Calculated properties

thin melt-quenched SiO₂ liner on bcc W(110), film areal density 40×10¹⁴ cm⁻², averaged over 2 structural models, A = 114 Å² | r2SCAN (remark: a learned potential made the layer) | d(W–O), mean over bonds between added atoms and substrate: 2.13 Å | d(W–Si), mean over bonds between added atoms and substrate: 2.67 Å